Crystal	Symmetry	Case	Functional	Remark	Result
monoclinic MoZn	P2₁/m, #11	-	optB88-vdW	doubtful: it includes the strain energy of another functional's geometry	enthalpy of formation 0.1 eV atom⁻¹
Cd3BiBr2Cl	Pm	-	hybrid DFT (HSE06)	-	calculated smallest direct gap 0.710 eV
trigonal Al₃P₂Sb	P3m1, #156	-2.4% uniaxial strain along [11-20], other dimensions held	DFT (r2SCAN)	-	energy relative to the unstrained structure 6.102 meV atom⁻¹; applied uniaxial stress (σ > 0 for tension) -3.558 GPa
RbZnSbI6	P312	-	LDA (VWN)	-	calculated E_gap 2.3 eV
rhombohedral Sn₃Si₄C₃	R3m, #160	-	hybrid DFT (HSE06)	-	enthalpy of formation 0.7 eV atom⁻¹
orthorhombic TaMoAs₂	Imm2, #44	+1% biaxial strain in the (100) plane	SCAN+rVV10	-	calculated E_gap 0.0 eV
orthorhombic ordered Ta₀.₂₅Nb₀.₇₅N	Cmm2, #35	-	hybrid DFT (HSE06)	-	calculated E_gap 0.0 eV
tetragonal W₈Pd	I4/mmm, #139	-	PET-MAD-S 1.6 (machine-learned potential)	-	enthalpy of formation 0.1 eV atom⁻¹
SrRhCoP2	I-4m2	-	PBEsol+SOC	-	density of states N(E) averaged over approximately E_F ± 0.2 eV 0.780 states/eV per atom
trigonal ordered In₀.₂₅Al₀.₇₅As₀.₇₅Sb₀.₂₅	P3m1, #156	-	BEEF-vdW	doubtful: the gap is so narrow that the bands may be inverted	direction-averaged hole mass m_h (harmonic mean) 0.145 m_e
tetragonal HfRh₂Ni	P4/mmm, #123	-	hybrid DFT (HSE06)	-	density of states N(E) averaged over approximately E_F ± 0.2 eV 0.688 states/eV per atom; average Fermi velocity 4.260 10⁵ m/s
orthorhombic nickel monosilicide	Pnma, #62	-1% biaxial strain in the (100) plane	GFN1-xTB (tight binding)	doubtful: it relaxed to a cell whose proportions differ from the given one's by over 8%	lowest Γ-point phonon frequency excluding acoustic modes (imaginary reported as negative) 78.74 cm-1
Zr2Nb2CN3	Cmmm	-	DFT (PBEsol)	-	enthalpy of formation -1.4 eV atom⁻¹
trigonal ScInGaN₃	P3m1, #156	-	DFT (PBEsol)	-	bulk elastic modulus 203 GPa
rhombohedral In₂LuAlS₆	R3, #146	-	r2SCAN+SOC	-	direction-averaged hole mass m_h (harmonic mean) 0.974 m_e
cubic LaCaAuAg	F-43m, #216	-	DFT (LDA)	-	enthalpy of formation -0.6 eV atom⁻¹
Rb2HfIBr5	I4mm	-	DFT (r2SCAN)	-	enthalpy of formation -1.9 eV atom⁻¹
hexagonal CaPdO₃	P6₃22, #182	-	DFT (PBEsol)	-	enthalpy of formation -1.6 eV atom⁻¹
tetragonal FePt₂Cu	P4/mmm, #123	-	PET-OMat-S (machine-learned potential)	-	enthalpy of formation -0.2 eV atom⁻¹
orthorhombic V₃MoW	Cmcm, #63	-	vdW-DF-cx	doubtful: it includes the strain energy of another functional's geometry	enthalpy of formation -0.1 eV atom⁻¹
rhombohedral RbLaO₂	R3m, #160	-	DFT (r2SCAN)	doubtful	direction-averaged hole mass m_h (harmonic mean) 2.879 m_e
tetragonal Ti₃Ni₂Ga	P4/mmm, #123	-	PET-OMat-S (machine-learned potential)	-	lowest Γ-point phonon frequency excluding acoustic modes (imaginary reported as negative) 83.65 cm-1
tetragonal Pb₄ZnS₅	I-4m2, #119	-	DFT (PBEsol)	-	enthalpy of formation -0.4 eV atom⁻¹
TaNb2As5	Cmc21	-	DFT (LDA)	doubtful: it includes the strain energy of another functional's geometry	enthalpy of formation -0.2 eV atom⁻¹
tetragonal KLiHgS₂	I-4m2, #119	-	PET-MAD-S 1.6 (machine-learned potential)	-	bulk elastic modulus 27 GPa
NbIr7	Fm-3m	-	hybrid DFT (HSE06)	-	density of states N(E) averaged over approximately E_F ± 0.2 eV 0.642 states/eV per atom
rhombohedral Cd₂Mg₅O₇	R3m, #160	-	DFT (r2SCAN)	-	mean atomic volume 13 Å^3/atom
trigonal BaLaNi₂Sb₂	P-3m1, #164	-	AM05	-	density of states N(E) averaged over approximately E_F ± 0.2 eV 0.865 states/eV per atom
tetragonal NaCuC₂	P4/mmm, #123	-	DFT (PBEsol)	-	mean atomic volume 17 Å^3/atom
GeAlSbSe	P3m1	-	r2SCAN+D3(BJ)	-	calculated E_gap 1.1 eV
orthorhombic CsBrF₂	Pnnm, #58	at 2 GPa	r2SCAN+D4	-	mean atomic volume 23 Å^3/atom
monoclinic Cs₂Ga₂As₂O	C2/m, #12	-	SCAN	-	calculated smallest direct gap 1.316 eV